Calculated properties

| Compound | System | Theory | Remark | EKS − E_CBM for the filled defect level, q = 0 [eV] |
|---|---|---|---|---|
| O-vacancy defect in a-In-Ga-Zn-O of metal composition In:Ga:Zn = 2:1:2 (atomic) | mean value over the sites | HISS | a learned potential made the glass; leaves out levels buried in the valence band, so may be too shallow; some of its traps are shallow in r2SCAN, and may ionise in a larger cell | -1.70 |